{"compound": "amorphous Ga-Zn oxide (Ga:Zn = 5:1)", "system": "Ga atom (bonded to 4 O at 1.82 to 1.92 Å), defect-free, quenched sample 4", "method": "r2SCAN", "remark": "such values missed their lab check; a learned potential made the glass", "quadrupole coupling C_Q of ⁷¹Ga [MHz]": 17.8, "field-gradient asymmetry η": 0.72}
{"compound": "amorphous Ga-Zn-O with Ga:Zn = 2:1", "system": "Ga atom (neighbours O at 1.86, 1.87 and 1.98 Å; H at 1.54 Å; nearest metal Ga at 2.83 Å; 1.54 Å from the defect) at interstitial H (charge -1; as H on metal; nearest metals Ga at 1.5 Å, Ga at 3.3 Å, Zn at 3.3 Å, Ga at 3.3 Å and Ga at 3.4 Å)", "method": "LAK on r2SCAN geometries", "remark": "such values missed their lab check; a learned potential made the glass; usually not the lowest form at this charge; includes a lasting rearrangement of the glass", "quadrupole coupling C_Q of ⁷¹Ga [MHz]": -33.0, "field-gradient asymmetry η": 0.81}
{"compound": "amorphous Ga2O3", "system": "Ga atom (bonded to 4 O at 1.83 to 1.96 Å), defect-free, quenched sample 7", "method": "r2SCAN", "remark": "such values missed their lab check; a learned potential made the glass", "quadrupole coupling C_Q of ⁷¹Ga [MHz]": 22.8, "field-gradient asymmetry η": 0.46}
{"compound": "amorphous In-Ga-O with In:Ga = 3:1", "system": "Ga atom (bonded to 4 O at 1.81 to 1.88 Å), pristine, quenched model 5", "method": "r2SCAN", "remark": "such values missed their lab check; a learned potential made the glass", "quadrupole coupling C_Q of ⁷¹Ga [MHz]": 13.9, "field-gradient asymmetry η": 0.58}